DFT results

IrCo₈ intermetallic (I4/mmm, no. 139), at a pressure of 4 GPa by DFT-PBEsol → DOS near EF (about ±0.2 eV) 1.311 states/eV per atom, electron spin polarization in an energy window around EF -42.48 %, maximum atom-resolved spin moment 1.583 μ_B